First-principles data

At the r2SCAN+rVV10 level, C₁₂H₁₈ (space group P1̄, no. 2) shows a n(C 2p) per atom summed over filled states of 3.2, a VBM-referenced center of mass of the occupied C 2p partial DOS of -5.08 eV, a n(H 1s) per atom summed over filled states of 0.7 and a VBM-referenced center of mass of the occupied H 1s partial DOS of -5.10 eV.
According to r2SCAN meta-GGA, CaAu₂Ga₂ (space group P4/nmm, no. 129) has a n(Au 5d) per atom summed over filled states of 9.6, a gold 5d band centre (filled states only, Fermi level at zero) of -5.22 eV, a n(Ga 4s) per atom summed over filled states of 1.4, a gallium 4s band centre (filled states only, Fermi level at zero) of -6.53 eV, a n(Ga 4p) per atom summed over filled states of 2.6 and a gallium 4p band centre (filled states only, Fermi level at zero) of -3.22 eV.
At the r2SCAN meta-GGA level, La2Ni4ZnSi3 (space group P-4m2) shows a n(Zn 3d) per atom summed over filled states of 9.9, a zinc 3d band centre (filled states only, Fermi level at zero) of -7.49 eV, a n(Si 3p) per atom summed over filled states of 3.1 and a silicon 3p band centre (filled states only, Fermi level at zero) of -3.10 eV.
According to r2SCAN meta-GGA, TlAcTeO6 (space group P-31c) has a n(Ac 5f) per atom summed over filled states of 0.4, a VBM-referenced center of mass of the occupied Ac 5f partial DOS of -2.09 eV, a n(Te 5s) per atom summed over filled states of 0.7, a VBM-referenced center of mass of the occupied Te 5s partial DOS of -8.81 eV, a n(Te 5p) per atom summed over filled states of 1.3 and a VBM-referenced center of mass of the occupied Te 5p partial DOS of -4.75 eV.
At the r2SCAN meta-GGA level, Mg4Pt15In (space group P4/mmm) shows a n(Pt 5d) per atom summed over filled states of 9.0, a platinum 5d band centre (filled states only, Fermi level at zero) of -3.28 eV, a n(In 5s) per atom summed over filled states of 1.2, an indium 5s band centre (filled states only, Fermi level at zero) of -6.29 eV, a n(In 5p) per atom summed over filled states of 2.1 and an indium 5p band centre (filled states only, Fermi level at zero) of -4.73 eV.
At the r2SCAN meta-GGA level, Ca₃Zn₈Al₃ (space group Immm, no. 71) shows a n(Zn 3d) per atom summed over filled states of 10, a zinc 3d band centre (filled states only, Fermi level at zero) of -7.60 eV, a n(Al 3p) per atom summed over filled states of 3.1 and an aluminum 3p band centre (filled states only, Fermi level at zero) of -3.14 eV.
At the r2SCAN meta-GGA level, BaZnGa₂Sn (space group Imm2, no. 44) shows a n(Ga 4p) per atom summed over filled states of 2.5, a gallium 4p band centre (filled states only, Fermi level at zero) of -3.01 eV, a n(Sn 5s) per atom summed over filled states of 1.5, a tin 5s band centre (filled states only, Fermi level at zero) of -7.38 eV, a n(Sn 5p) per atom summed over filled states of 3.0 and a tin 5p band centre (filled states only, Fermi level at zero) of -3.05 eV.
According to r2SCAN+U, NaSrFeF₆ (space group P2₁2₁2₁, no. 19) has a n(Fe 3d) per atom summed over filled states of 5.5, a VBM-referenced center of mass of the occupied Fe 3d partial DOS of -4.95 eV, a n(F 2p) per atom summed over filled states of 5.7 and a VBM-referenced center of mass of the occupied F 2p partial DOS of -1.97 eV.
According to r2SCAN meta-GGA, LaCuTeS (space group P2₁/c, no. 14) has a n(La 5d) per atom summed over filled states of 1.9, a n(La 4f) per atom summed over filled states of 0.2, a VBM-referenced center of mass of the occupied La 4f partial DOS of -2.08 eV, a n(Cu 3d) per atom summed over filled states of 9.8, a VBM-referenced center of mass of the occupied Cu 3d partial DOS of -2.41 eV and a n(Te 5s) per atom summed over filled states of 1.7.
At the r2SCAN meta-GGA level, CoNi₃Pt (space group P2₁/m, no. 11) shows a n(Co 3d) per atom summed over filled states of 7.7, a cobalt 3d band centre (filled states only, Fermi level at zero) of -3.13 eV, a n(Ni 3d) per atom summed over filled states of 8.8, a nickel 3d band centre (filled states only, Fermi level at zero) of -2.26 eV, a n(Pt 5d) per atom summed over filled states of 9.0 and a platinum 5d band centre (filled states only, Fermi level at zero) of -4.19 eV.
According to r2SCAN meta-GGA, Ba₃B₆O₁₁(OH)₂ (space group Pc, no. 7) has a n(O 2p) per atom summed over filled states of 5.0 and a VBM-referenced center of mass of the occupied O 2p partial DOS of -2.97 eV.
According to r2SCAN meta-GGA, Ba8Al10O5(BO3)12 (space group P-1) has a n(Ba 5p) per atom summed over filled states of 5.9, a VBM-referenced center of mass of the occupied Ba 5p partial DOS of -10.29 eV, a n(Al 3p) per atom summed over filled states of 0.7, a VBM-referenced center of mass of the occupied Al 3p partial DOS of -3.98 eV, a n(B 2p) per atom summed over filled states of 1.1 and a VBM-referenced center of mass of the occupied B 2p partial DOS of -4.45 eV.
According to r2SCAN meta-GGA, La2NiPt3Ge4 (space group P-4m2) has a n(Pt 5d) per atom summed over filled states of 8.9, a platinum 5d band centre (filled states only, Fermi level at zero) of -4.02 eV, a n(Ge 4s) per atom summed over filled states of 1.4, a germanium 4s band centre (filled states only, Fermi level at zero) of -9.11 eV, a n(Ge 4p) per atom summed over filled states of 2.8 and a germanium 4p band centre (filled states only, Fermi level at zero) of -3.62 eV.
At the r2SCAN meta-GGA level, Sc₃IrGe₂ (space group Pnma, no. 62) shows a n(Ge 4p) per atom summed over filled states of 3.3 and a germanium 4p band centre (filled states only, Fermi level at zero) of -2.67 eV.
According to r2SCAN meta-GGA, Zr₈Sn₂C₃N₃ (space group P3̄m1, no. 164) has a n(C 2p) per atom summed over filled states of 3.3, a carbon 2p band centre (filled states only, Fermi level at zero) of -3.23 eV, a n(N 2p) per atom summed over filled states of 4.1 and a nitrogen 2p band centre (filled states only, Fermi level at zero) of -5.37 eV.
At the r2SCAN meta-GGA level, MnCoCuGa (space group F4̄3m, no. 216) shows a n(Ga 4s) per atom summed over filled states of 1.3, a gallium 4s band centre (filled states only, Fermi level at zero) of -7.72 eV, a n(Ga 4p) per atom summed over filled states of 3.0 and a gallium 4p band centre (filled states only, Fermi level at zero) of -3.99 eV.
At the r2SCAN+rVV10 level, Cs6K3AlBi4 (space group P63/mmc) shows a n(Cs 5p) per atom summed over filled states of 6.0, a VBM-referenced center of mass of the occupied Cs 5p partial DOS of -9.94 eV, a n(K 3p) per atom summed over filled states of 6.0, a VBM-referenced center of mass of the occupied K 3p partial DOS of -14.89 eV, a n(Al 3p) per atom summed over filled states of 2.0 and a n(Bi 6s) per atom summed over filled states of 1.8.
At the r2SCAN meta-GGA level, VCoIr (space group P63/mmc) shows a n(V 3d) per atom summed over filled states of 3.9, a vanadium 3d band centre (filled states only, Fermi level at zero) of -2.85 eV, a n(Co 3d) per atom summed over filled states of 7.8, a cobalt 3d band centre (filled states only, Fermi level at zero) of -2.79 eV, a n(Ir 5d) per atom summed over filled states of 7.9 and an iridium 5d band centre (filled states only, Fermi level at zero) of -4.08 eV.
According to r2SCAN+rVV10, CsNbCl6 (space group C2/c) has a n(Cs 5p) per atom summed over filled states of 6.0, a VBM-referenced center of mass of the occupied Cs 5p partial DOS of -5.73 eV, a n(Nb 4d) per atom summed over filled states of 3.4, a n(Cl 3p) per atom summed over filled states of 5.4 and a VBM-referenced center of mass of the occupied Cl 3p partial DOS of -1.43 eV.
According to r2SCAN meta-GGA, YCoRu₂C (space group P4/mmm, no. 123) has a n(Y 4d) per atom summed over filled states of 2.1, an yttrium 4d band centre (filled states only, Fermi level at zero) of -2.59 eV, a n(Co 3d) per atom summed over filled states of 7.6, a cobalt 3d band centre (filled states only, Fermi level at zero) of -2.47 eV, a n(Ru 4d) per atom summed over filled states of 7.2 and a ruthenium 4d band centre (filled states only, Fermi level at zero) of -2.33 eV.
According to r2SCAN meta-GGA, AgAu3 (space group I4/mmm) has a n(Ag 4d) per atom summed over filled states of 9.9, a silver 4d band centre (filled states only, Fermi level at zero) of -4.58 eV, a n(Au 5d) per atom summed over filled states of 9.8 and a gold 5d band centre (filled states only, Fermi level at zero) of -4.29 eV.
At the r2SCAN meta-GGA level, YGa₅Al (space group P4/mmm, no. 123) shows a n(Al 3p) per atom summed over filled states of 2.1 and an aluminum 3p band centre (filled states only, Fermi level at zero) of -5.22 eV.
According to r2SCAN meta-GGA, Sc₈CuGa₂ (space group C2/m, no. 12) has a n(Sc 3d) per atom summed over filled states of 1.9, a scandium 3d band centre (filled states only, Fermi level at zero) of -1.18 eV, a n(Cu 3d) per atom summed over filled states of 9.7, a copper 3d band centre (filled states only, Fermi level at zero) of -3.41 eV, a n(Ga 4s) per atom summed over filled states of 1.3 and a gallium 4s band centre (filled states only, Fermi level at zero) of -6.59 eV.
At the r2SCAN+rVV10 level, TaMoTe4 (space group Pmn21) shows a n(Te 5p) per atom summed over filled states of 4.1 and a tellurium 5p band centre (filled states only, Fermi level at zero) of -3.00 eV.